First-principles data

orthorhombic MoCr2Si6 (C222, #21), (001)-plane biaxial strain: +1% | PET-OMat-S (machine-learned potential) | energy difference ΔE with respect to the unstrained lattice: 2.774 meV atom⁻¹ | average in-plane stress (σxx + σyy)/2 (tensile > 0): 3.460 GPa